At the DD-PBE0 on HSE06 geometries level, a La–Cu defect pair (La_Hf–Cu_i) in m-HfO2 (charge -1, spin 1/2, about C1 symmetry, nucleus: Hf with 7 O at 2.10 to 2.26 Å and 1 Cu at 2.69 Å, 2.69 Å from the atom with the most spin) (remark: hardly checked against measurements for such a metal; this charge is never the stable one; the orbital term is left out, and may be large; the isotropic part lacks core polarization) shows an isotropic component of the ¹⁷⁷Hf hyperfine tensor of -0.43 MHz and a ¹⁷⁷Hf dipolar HFC A_dip (A∥ = A_iso + 2A_dip) of 3.93 MHz.

At the HSE06 level, a Si–vacancy defect pair (Si_Y–V_O) in bixbyite Y2O3 (charge +2, spin 1/2, on the Y site with 6 O at a mean 2.28 Å, about C1 symmetry, nucleus: O with 4 Y at 2.20 to 2.36 Å, 6.06 Å from the atom with the most spin) shows a p-orbital spin population in the atom's PAW sphere of 0.006 electrons.

At the r²SCAN level, a Zn atom (bonded to 4 O; 3.72 Å from the defect) at an O vacancy with one H 4.0 Å away (charge -1; as H on metal; the missing O was bonded to 2 In and 1 Ga; the metals nearest to the vacant site are Zn at 1.7 Å, In at 2.0 Å, In at 2.5 Å, Zn at 3.0 Å and Ga at 3.5 Å) in a-InGaZnO4 (cooling rate 270 K/ps) (remark: not checked against measurements; a learned potential made the glass; it may ionize in a larger cell; metals trap two of the electrons, and in HSE06 such forms are almost never as stable as charge +1; without the cell's charged background, about 0.2 eV higher per unit of positive charge; with the core hole its sign may differ) shows a Zn 1s binding energy shift in the initial-state approximation, relative to the Zn mean in the pristine film of 0.28 eV and an initial-state chemical shift of the Zn 1s XPS binding energy from the same atom's defect-free value of -0.06 eV.

According to RPBE ΔSCF on r2SCAN+rVV10 geometries, an F atom (bonded to Si, and to Ir of the surface) of intact adsorbed SiMe3F on Ir(111), with a quarter layer of O in fcc hollows (2×2) (coverage 0.98 per nm²) (remark: its lab check passed, but had no case like this) has a binding energy of the F 1s photoemission line (zero at the Fermi level, calibrated using one measured line) of 685.42 eV.